Calculated properties

1. LaYBi (P4/nmm), neutral point defect V$_{\mathrm{Y}}$, 24 atoms per supercell: hybrid DFT (HSE06) density of states within about 0.4 eV of the Fermi level 0.692 states/eV per atom